Fe₄Rh₅Zn(1 1 0) surface (space group P4/mmm, #123) (8.4 Å thick film) was studied in r2SCAN, where its magnetic moment per atom equals 1.79 μ_B/atom.
CdCoOS(1 0 1) surface (space group P4/nmm, #129) (10.2 Å thick film) was studied in HISS, where its magnetic moment per atom equals 0.75 μ_B/atom.